DFT results

Hf$_2$TiSb (space group P4/mmm, #123) | PET-OMat-S (machine-learned potential) | B$_0$: 112 GPa
CaMgAgAuZn (space group C222$_1$, #20) | MACE-MPA-0 (machine-learned potential) | B$_0$: 49 GPa